DFT results

DFT-r2SCAN predicts that the substitutional Cl-F pair (both on Cu sites) in cubic copper (Fm-3m) (108-site supercell, 2.83 Å apart, on lattice sites 3.57 Å apart, sharing 4 host neighbours) (remark: this method missed its lab check on indium's pairs in Cu and Ag) has a binding energy of the complex (positive if association is favoured) of 0.414 eV.